Computed values

Compound; Symmetry; System; Method; Specific surface energy [J/m^2]
Ag2CdGeTe2Se2; C2; (201) surface; r2SCAN+rVV10; 0.42
Th2Ge(321) slab; I4/mcm, tetragonal; -; r²SCAN; 1.41
ZrRu3C(111) slab; Pm-3m, cubic; -; r²SCAN; 2.67
ordered Mg0.5Cd0.5Te0.5S0.5(10-10) slab; P3m1, trigonal; -; r2SCAN+rVV10; 0.39